crystal  space group  method  effective mass of electrons [m_0]
InGaSSe  R3m  PBE  0.12